Computed values

formula; symmetry; method; shortest interatomic distance involving Mo [Å]
monoclinic MoO2; C2/m; r²SCAN; 1.972